First-principles data

Q: What does r2SCAN give for phosphorus on the silicon site complexed with aluminum on the silicon site in 4H-silicon carbide?
A: The binding energy (positive = bound) for Al<sub>Si</sub><sup>-</sup> + P<sub>Si</sub><sup>+</sup> -> (Al<sub>Si</sub>-P<sub>Si</sub>)<sup>0</sup> is 0.49 eV.

Task: estimate the r2SCAN result for zinc on the gallium site complexed with germanium on the gallium site in monoclinic gallium(III) oxide.
Answer: binding energy (positive = bound) for Ge<sub>Ga</sub><sup>+</sup> + Zn<sub>Ga</sub><sup>+</sup> -> (Ge<sub>Ga</sub>-Zn<sub>Ga</sub>)<sup>2+</sup> -0.10 eV, binding energy (positive = bound) for Ge<sub>Ga</sub><sup>+</sup> + Zn<sub>Ga</sub><sup>0</sup> -> (Ge<sub>Ga</sub>-Zn<sub>Ga</sub>)<sup>+</sup> 0.21 eV and binding energy (positive = bound) for Ge<sub>Ga</sub><sup>+</sup> + Zn<sub>Ga</sub><sup>-</sup> -> (Ge<sub>Ga</sub>-Zn<sub>Ga</sub>)<sup>0</sup> 0.53 eV

Q: What does HSE06 give for magnesium on the indium site complexed with cadmium on the indium site in zinc-blende indium phosphide (remark: the host may rearrange around Cd_In–Mg_In(0))?
A: The binding energy (positive = bound) for Fermi level at the valence band maximum is 0.08 eV and the binding energy (positive = bound) for neutral defects is 0.08 eV.

Task: estimate the PBE0 result for fluorine on the oxygen site complexed with carbon on the oxygen site in quartz (silica) [P3<sub>2</sub>21] (remark: C_O–F_O(-1) has rearranged away from the named sites).
Answer: binding energy (positive = bound) for C<sub>O</sub><sup>0</sup> + F<sub>O</sub><sup>-</sup> -> (C<sub>O</sub>-F<sub>O</sub>)<sup>-</sup> 5.03 eV

Q: What does PBE0 give for Ca on Al's site next to F on O's site in alpha-Al2O3 [R-3c]?
A: The binding energy (positive = bound) for Ca<sub>Al</sub><sup>+</sup> + F<sub>O</sub><sup>+</sup> -> (Ca<sub>Al</sub>-F<sub>O</sub>)<sup>2+</sup> is 0.24 eV, the binding energy (positive = bound) for Ca<sub>Al</sub><sup>0</sup> + F<sub>O</sub><sup>+</sup> -> (Ca<sub>Al</sub>-F<sub>O</sub>)<sup>+</sup> is 0.59 eV, the binding energy (positive = bound) for Ca<sub>Al</sub><sup>-</sup> + F<sub>O</sub><sup>+</sup> -> (Ca<sub>Al</sub>-F<sub>O</sub>)<sup>0</sup> is 0.90 eV and the binding energy (positive = bound) for Ca<sub>Al</sub><sup>-</sup> + F<sub>O</sub><sup>-</sup> -> (Ca<sub>Al</sub>-F<sub>O</sub>)<sup>2-</sup> is 0.64 eV.

Q: What does r2SCAN give for Al on Zr's site next to Sr on Zr's site in monoclinic ZrO2 [P21/c]?
A: The binding energy (positive = bound) for Al<sub>Zr</sub><sup>-</sup> + Sr<sub>Zr</sub><sup>2-</sup> -> (Al<sub>Zr</sub>-Sr<sub>Zr</sub>)<sup>3-</sup> is 0.25 eV.

Q: What does HSE06 give for tantalum on the tungsten site complexed with carbon on the sulfur site in 2H-tungsten disulfide [P6<sub>3</sub>/mmc]?
A: The binding energy (positive = bound) for Fermi level at the valence band maximum is -0.21 eV, the binding energy (positive = bound) for Fermi level in the middle of the gap is -0.44 eV, the binding energy (positive = bound) for Fermi level at the conduction band minimum is -0.89 eV and the binding energy (positive = bound) for neutral defects is -0.21 eV.

Q: What does HSE06 give for phosphorus on the tellurium site complexed with chlorine on the tellurium site in zinc-blende cadmium telluride?
A: The binding energy (positive = bound) for Fermi level in the middle of the gap is 0.39 eV, the binding energy (positive = bound) for Fermi level at the conduction band minimum is 0.39 eV and the binding energy (positive = bound) for neutral defects is 1.90 eV.

Task: estimate the HSE06 result for Zn on In's site next to interstitial F in bixbyite In2O3 [Ia-3] (remark: Zn_In–F_i(0) can rearrange into a lower defect; the host may rearrange around Zn_In–F_i(0); Zn_In–F_i can rearrange into a lower defect; F_i can rearrange into a lower defect).
Answer: binding energy (positive = bound) for Zn<sub>In</sub><sup>0</sup> + F<sub>i</sub><sup>0</sup> -> (Zn<sub>In</sub>-F<sub>i</sub>)<sup>0</sup> 0.51 eV

Task: estimate the r2SCAN result for interstitial fluorine complexed with hafnium on the indium site in IGZO [P2/m] (atomically ordered alloy) (remark: Hf_In–F_i can rearrange into a lower defect; F_i can rearrange into a lower defect).
Answer: binding energy (positive = bound) for Hf<sub>In</sub><sup>+</sup> + F<sub>i</sub><sup>-</sup> -> (Hf<sub>In</sub>-F<sub>i</sub>)<sup>0</sup> 0.36 eV

Q: What does HSE06 give for zinc on the gallium site complexed with silicon on the gallium site in cubic gallium arsenide?
A: The binding energy (positive = bound) for Si<sub>Ga</sub><sup>+</sup> + Zn<sub>Ga</sub><sup>-</sup> -> (Si<sub>Ga</sub>-Zn<sub>Ga</sub>)<sup>0</sup> is 0.31 eV.

Q: What does PBE0 give for La on Hf's site next to a vacancy of O in HfO2 [Pca21]?
A: The binding energy (positive = bound) for La<sub>Hf</sub><sup>0</sup> + V<sub>O</sub><sup>2+</sup> -> (La<sub>Hf</sub>-V<sub>O</sub>)<sup>2+</sup> is 0.97 eV, the binding energy (positive = bound) for La<sub>Hf</sub><sup>-</sup> + V<sub>O</sub><sup>2+</sup> -> (La<sub>Hf</sub>-V<sub>O</sub>)<sup>+</sup> is 1.32 eV, the binding energy (positive = bound) for La<sub>Hf</sub><sup>-</sup> + V<sub>O</sub><sup>+</sup> -> (La<sub>Hf</sub>-V<sub>O</sub>)<sup>0</sup> is 1.10 eV, the binding energy (positive = bound) for La<sub>Hf</sub><sup>-</sup> + V<sub>O</sub><sup>0</sup> -> (La<sub>Hf</sub>-V<sub>O</sub>)<sup>-</sup> is 0.36 eV and the binding energy (positive = bound) for La<sub>Hf</sub><sup>-</sup> + V<sub>O</sub><sup>2-</sup> -> (La<sub>Hf</sub>-V<sub>O</sub>)<sup>3-</sup> is 0.43 eV.